DFT results

| compound | symmetry | case | experiment | theory | remark | computed band gap [eV] |
|---|---|---|---|---|---|---|
| Ag2ZnSiO4 | Pc, no. 7 | -1% [001] uniaxial strain | - | SG4 | - | 0.54 |
| Cd4ZnSeTe4 | I-4m2, no. 119 | - | - | r2SCAN+SOC | - | 0.84 |
| CoNi7 | Fm-3m | on the lattice of CoIr7 | - | HISS | - | 0.00 |
| MoVSe4 | P-6m2, no. 187 | - | - | DFT (LDA) | - | 0.00 |
| Mn3Ge | I4/mmm | +0.5% biaxial strain in the (100) plane | unstrained Mn3Ge (phase not stated): band gap 0 eV (a metal, no gap) | DFT (LDA) | not the ground state | 0.00 |
| AlPbO3 | P-31m, no. 162 | - | - | rev-vdW-DF2 | - | 0.22 |
| K2LiBi | Cmcm, no. 63 | - | - | WC | - | 0.44 |
| BaPt2BAs | I4mm, no. 107 | - | - | DFT-HSE06 | - | 0.00 |
| InAl5N6 | P31m, no. 157 | - | - | DFT-HSE06 | - | 4.39 |
| CuHf2As3 | P-4m2, no. 115 | lattice parameters set to CuHf2Sb3 values | - | DFT-PBEsol | - | 0.00 |
| CdZn3Se2Te2 | Cm | - | - | DD-r2SCANH | - | 1.82 |
| TiAs2O6H2 | P-3, no. 147 | - | - | GW (G₀W₀@PBEsol) | - | 4.78 |